In2NpCl4F2 [C2/m, #12] by r2SCAN+rVV10 → minimum neptunium–fluorine bond distance d_min 2.11 Å, minimum indium–fluorine bond distance d_min 2.54 Å, minimum neptunium–chlorine bond distance d_min 2.64 Å
Ca2SnGeTe4 [P2/m, #10] by r2SCAN+rVV10 → minimum germanium–tellurium bond distance d_min 3.07 Å, minimum calcium–tellurium bond distance d_min 3.13 Å, minimum tin–tellurium bond distance d_min 3.15 Å
CuBe2GaTe4 [I-42m, #121] by r2SCAN+rVV10 → minimum beryllium–tellurium bond distance d_min 2.47 Å, minimum copper–tellurium bond distance d_min 2.54 Å, minimum gallium–tellurium bond distance d_min 2.61 Å
Mg2IrAu [P4/mmm, #123] by r2SCAN meta-GGA → minimum magnesium–gold bond distance d_min 2.74 Å, minimum magnesium–iridium bond distance d_min 2.74 Å
β-AuSe [C2/m] by r2SCAN meta-GGA → Se–Se nearest-neighbor distance 2.45 Å, minimum gold–selenium bond distance d_min 2.46 Å
C13H14ClN [P2_1, #4] by r2SCAN+rVV10 → minimum hydrogen–nitrogen bond distance d_min 1.04 Å, minimum carbon–hydrogen bond distance d_min 1.08 Å, C–C nearest-neighbor distance 1.33 Å, minimum hydrogen–chlorine bond distance d_min 2.07 Å
Cs4ZrTe4 [P4_2/nmc, #137] by r2SCAN+rVV10 → minimum zirconium–tellurium bond distance d_min 2.74 Å, minimum cesium–tellurium bond distance d_min 3.85 Å
MnAu7 [Fm-3m, #225] by r2SCAN meta-GGA → Au–Au nearest-neighbor distance 2.91 Å, minimum manganese–gold bond distance d_min 2.91 Å
Y2CoF8 [C2/m, #12] by r2SCAN+U → minimum cobalt–fluorine bond distance d_min 1.94 Å, minimum yttrium–fluorine bond distance d_min 2.11 Å
Nb4Fe2N [Fd-3m, #227] by r2SCAN meta-GGA → minimum niobium–nitrogen bond distance d_min 2.18 Å, minimum niobium–iron bond distance d_min 2.52 Å
Au5Zn4In [P4/mmm, #123] by r2SCAN meta-GGA → minimum gold–zinc bond distance d_min 2.73 Å, minimum gold–indium bond distance d_min 2.99 Å
HfTaB4 [P6/mmm, #191] by r2SCAN meta-GGA → B–B nearest-neighbor distance 1.80 Å, minimum tantalum–boron bond distance d_min 2.44 Å, minimum hafnium–boron bond distance d_min 2.50 Å
TiAgAl6 [P-6m2] by r2SCAN meta-GGA → Al–Al nearest-neighbor distance 2.71 Å, minimum silver–aluminum bond distance d_min 2.77 Å, minimum titanium–aluminum bond distance d_min 2.77 Å
CaY2Se2S2 [P2/m, #10] by r2SCAN+rVV10 → minimum yttrium–sulfur bond distance d_min 2.70 Å, minimum calcium–sulfur bond distance d_min 2.80 Å, minimum yttrium–selenium bond distance d_min 2.86 Å
RuPdGaAl [Pmmm] by r2SCAN meta-GGA → minimum palladium–aluminum bond distance d_min 2.61 Å, minimum ruthenium–gallium bond distance d_min 2.61 Å
Sc8IrGa3 [P63mc] by r2SCAN meta-GGA → minimum scandium–iridium bond distance d_min 2.60 Å, minimum scandium–gallium bond distance d_min 2.74 Å
Ti4TaIr5 [P4/mmm, #123] by r2SCAN meta-GGA → minimum titanium–iridium bond distance d_min 2.66 Å, minimum tantalum–iridium bond distance d_min 2.84 Å
Ti2Au6Al [P4_2/mnm, #136] by r2SCAN meta-GGA → minimum gold–aluminum bond distance d_min 2.66 Å, minimum titanium–gold bond distance d_min 2.72 Å
SrMoMnP2 [I-4m2, #119] by r2SCAN meta-GGA → minimum manganese–phosphorus bond distance d_min 2.40 Å, minimum molybdenum–phosphorus bond distance d_min 2.40 Å, minimum strontium–phosphorus bond distance d_min 3.28 Å
PON [Cc, #9] by r2SCAN meta-GGA → minimum phosphorus–nitrogen bond distance d_min 1.56 Å, minimum phosphorus–oxygen bond distance d_min 1.60 Å
Na2CaCdAs2 [Pmc21] by r2SCAN meta-GGA → minimum cadmium–arsenic bond distance d_min 2.70 Å, minimum sodium–arsenic bond distance d_min 2.91 Å, minimum calcium–arsenic bond distance d_min 2.96 Å
Rb2CaCeO4 [P2/m] by r2SCAN meta-GGA → minimum cerium–oxygen bond distance d_min 2.20 Å, minimum calcium–oxygen bond distance d_min 2.40 Å, minimum rubidium–oxygen bond distance d_min 2.85 Å
Ni4CoPdSe8 [F-43m, #216] by r2SCAN meta-GGA → minimum cobalt–selenium bond distance d_min 2.34 Å, minimum nickel–selenium bond distance d_min 2.39 Å, minimum palladium–selenium bond distance d_min 2.43 Å
Y3Ni2RhIn3 [P-62m, #189] by r2SCAN meta-GGA → minimum rhodium–indium bond distance d_min 2.74 Å, minimum nickel–indium bond distance d_min 2.78 Å, minimum yttrium–nickel bond distance d_min 2.97 Å